Computed values

Task: estimate the vdW-DF3-opt1 result for tetragonal NiPtAl2 in I-4m2.
Answer: calculated energy gap 0.00 eV

Task: estimate the HSE06 hybrid DFT result for tetragonal Ti2Zr2N in P4/mmm.
Answer: calculated energy gap 0.00 eV

Q: What does DD-r2SCANH give for cubic TiOsTe in F-43m (keeping the TiFeTe lattice)?
A: The calculated energy gap is 1.48 eV.

Task: estimate the r2SCAN meta-GGA result for tetragonal Mg4AgCu in I422.
Answer: calculated energy gap 0.00 eV

Task: estimate the HSE06 hybrid DFT result for hexagonal TaZn3 in P-6m2 (keeping the TaAu3 lattice).
Answer: calculated energy gap 0.00 eV

Q: What does PBEsol+DMFT give for orthorhombic Cr5Pb in Cmmm (keeping the V5Pb lattice)?
A: The calculated energy gap is 0.00 eV.

Task: estimate the HISS+SOC result for La2SeO5 in Aem2.
Answer: calculated energy gap 5.37 eV

Q: What does HSE06 hybrid DFT give for tetragonal KBiZr2O6 in P4mm?
A: The calculated energy gap is 4.51 eV.

Task: estimate the WC result for hexagonal Pt5Cu in P-62m.
Answer: calculated energy gap 0.00 eV

Task: estimate the HSE12s+SOC result for trigonal Zr2SSeTe2 in P3m1 (+1.6% uniaxial strain parallel to [11-20]).
Answer: calculated energy gap 0.00 eV

Q: What does r2SCAN+rVV10 give for orthorhombic MgGa2O4 (magnesium gallate) in Cmcm?
A: The calculated energy gap is 3.70 eV.

Q: What does HSE06 hybrid DFT give for rhombohedral CsKPdH2 in R3m?
A: The calculated energy gap is 2.62 eV.